Crystal  Case  Theory  Remark  Result
the reaction Ir(acac)(CO)2* → Ir(acac)(CO)* + CO* on Ir(211) precovered with 2.2 Si per nm²  1.82 nm² cell, acac: acetylacetonate  harmonic transition-state theory on r2SCAN+rVV10//rev-vdW-DF2  the same calculation in rev-vdW-DF2 missed its lab check on clean surfaces' barriers; may be too fast, as any rise to the separated fragments isn't counted  decadic logarithm of the forward rate coefficient in s⁻¹ at 200 °C 12.8; decadic logarithm of the forward rate coefficient in s⁻¹ at 300 °C 12.9; decadic logarithm of the forward rate coefficient in s⁻¹ at 400 °C 13.0; log₁₀ of the surface reaction probability per collision from the gas phase at 300 °C 0.0
HfHCl$_2$(a) → HfCl$_2$(a) + H(a) on HfN(100)-Hf/N  -  harmonic transition-state theory on RPBE//rev-vdW-DF2  -  decadic logarithm of the forward rate coefficient in s⁻¹ at 200 °C 5.5; decadic logarithm of the forward rate coefficient in s⁻¹ at 300 °C 6.9; decadic logarithm of the forward rate coefficient in s⁻¹ at 400 °C 7.8; common logarithm of the rate constant of the back reaction in s⁻¹ per site, at 300 °C and unit coverages 8.6